Calculated properties

Crystal, Space group, Case, Method, Result
bismuth antimonide, No. 11, "(010) facet, 9.0-Å-thick slab", rVV10, work function Φ 4.3 eV
TaZrSi2, No. 166, "neutral Zr-site vacancy, 28-atom supercell", DFT-PBE, density of electronic states g(E) within roughly 0.4 eV on either side of the Fermi level 0.539 states/eV per atom